Simulation summary

Formula	Symmetry	System	Theory	Remark	Result
As₂Se₂S	C2/m	holes in the valence band	HSE06 + SOC	-	S (900 K, doping 1e+18 cm⁻³) 681 μV/K; S (900 K, doping 1e+19 cm⁻³) 497 μV/K; S (900 K, doping 1e+20 cm⁻³) 303 μV/K; S (900 K, doping 1e+21 cm⁻³) 131 μV/K
monoclinic WO₃	P2₁/c	holes in the valence band	r2SCAN + SOC	-	S (900 K, doping 1e+18 cm⁻³) 865 μV/K; S (900 K, doping 1e+19 cm⁻³) 667 μV/K; S (900 K, doping 1e+20 cm⁻³) 469 μV/K; S (900 K, doping 1e+21 cm⁻³) 272 μV/K
PbC₄NH₅S₂	P1̄	electrons as charge carriers	r2SCAN + SOC	-	S (900 K, doping 1e+18 cm⁻³) -740 μV/K; S (900 K, doping 1e+19 cm⁻³) -542 μV/K; S (900 K, doping 1e+20 cm⁻³) -343 μV/K; S (900 K, doping 1e+21 cm⁻³) -141 μV/K
gamma-ErH₃	-	holes in the valence band	DFT-HSE06	-	S (900 K, doping 1e+18 cm⁻³) 31 μV/K; S (900 K, doping 1e+19 cm⁻³) 112 μV/K; S (900 K, doping 1e+20 cm⁻³) 122 μV/K
La₃AuSnS₇	P6₃	electrons as charge carriers	HSE06 + SOC	-	S (900 K, doping 1e+18 cm⁻³) -693 μV/K; S (900 K, doping 1e+19 cm⁻³) -495 μV/K; S (900 K, doping 1e+20 cm⁻³) -299 μV/K; S (900 K, doping 1e+21 cm⁻³) -118 μV/K
Rb₂HgO₂	I4/mmm	holes in the valence band	HSE06 + SOC	-	S (900 K, doping 1e+18 cm⁻³) 857 μV/K; S (900 K, doping 1e+19 cm⁻³) 659 μV/K; S (900 K, doping 1e+20 cm⁻³) 461 μV/K; S (900 K, doping 1e+21 cm⁻³) 264 μV/K
C₁₀H₂₆O₆P₂Sn	P1̄	electrons as charge carriers	r2SCAN + SOC	-	S (900 K, doping 1e+18 cm⁻³) -743 μV/K; S (900 K, doping 1e+19 cm⁻³) -545 μV/K; S (900 K, doping 1e+20 cm⁻³) -346 μV/K; S (900 K, doping 1e+21 cm⁻³) -142 μV/K
VAs2	C2/m	electrons	r2SCAN + SOC	The undoped crystal's own electrons and holes change the coefficient by 10 μV/K or more up to 10²⁰ per cm³ at 300 K, up to 10²¹ at 600 K and up to 10²¹ at 900 K, and the second set's often at heavier doping and lower temperature too. Those values hang on the overlap, and on giving electrons and holes the same relaxation time. r2SCAN can close a real gap. HSE06 gives these bands no gap	S (900 K, doping 1e+18 cm⁻³) -15 μV/K; S (900 K, doping 1e+19 cm⁻³) -16 μV/K; S (900 K, doping 1e+20 cm⁻³) -21 μV/K; S (900 K, doping 1e+21 cm⁻³) -48 μV/K
K2B2S7	C2/c	holes	HSE06 + SOC	-	S (900 K, doping 1e+18 cm⁻³) 774 μV/K; S (900 K, doping 1e+19 cm⁻³) 576 μV/K; S (900 K, doping 1e+20 cm⁻³) 379 μV/K; S (900 K, doping 1e+21 cm⁻³) 188 μV/K
SrHfO3	Cmcm	holes	r2SCAN + SOC	-	S (900 K, doping 1e+18 cm⁻³) 875 μV/K; S (900 K, doping 1e+19 cm⁻³) 677 μV/K; S (900 K, doping 1e+20 cm⁻³) 479 μV/K; S (900 K, doping 1e+21 cm⁻³) 284 μV/K
MgHfO₃	R3̄	holes in the valence band	r2SCAN + SOC	-	S (900 K, doping 1e+18 cm⁻³) 906 μV/K; S (900 K, doping 1e+19 cm⁻³) 708 μV/K; S (900 K, doping 1e+20 cm⁻³) 510 μV/K; S (900 K, doping 1e+21 cm⁻³) 311 μV/K
Tl2TiO3	Pnma	holes	HSE06 + SOC	-	S (900 K, doping 1e+18 cm⁻³) 796 μV/K; S (900 K, doping 1e+19 cm⁻³) 598 μV/K; S (900 K, doping 1e+20 cm⁻³) 399 μV/K; S (900 K, doping 1e+21 cm⁻³) 196 μV/K
Ag2MgGeTe4	I-42m	holes	HSE06 + SOC	-	S (900 K, doping 1e+18 cm⁻³) 176 μV/K; S (900 K, doping 1e+19 cm⁻³) 407 μV/K; S (900 K, doping 1e+20 cm⁻³) 237 μV/K; S (900 K, doping 1e+21 cm⁻³) 106 μV/K
half-Heusler ScNiBi	-	electrons as charge carriers	r2SCAN + SOC	The undoped crystal's own electrons and holes change the coefficient by 10 μV/K or more up to 10¹⁹ per cm³ at 300 K, up to 10²⁰ at 600 K and up to 10²⁰ at 900 K, and the second set's often at heavier doping and lower temperature too. Those values, of which some even have their sign reversed, hang on the gap, and on giving electrons and holes the same relaxation time. HSE06 gives these bands a gap of 0.18 eV	S (900 K, doping 1e+18 cm⁻³) -6 μV/K; S (900 K, doping 1e+19 cm⁻³) -24 μV/K; S (900 K, doping 1e+20 cm⁻³) -165 μV/K; S (900 K, doping 1e+21 cm⁻³) -156 μV/K
TlTmSe₂	R3̄m	holes in the valence band	DFT-HSE06	-	S (900 K, doping 1e+18 cm⁻³) 483 μV/K; S (900 K, doping 1e+19 cm⁻³) 288 μV/K; S (900 K, doping 1e+20 cm⁻³) 122 μV/K
chalcopyrite AgAlS₂	-	holes in the valence band	HSE06 + SOC	-	S (900 K, doping 1e+18 cm⁻³) 820 μV/K; S (900 K, doping 1e+19 cm⁻³) 622 μV/K; S (900 K, doping 1e+20 cm⁻³) 423 μV/K; S (900 K, doping 1e+21 cm⁻³) 222 μV/K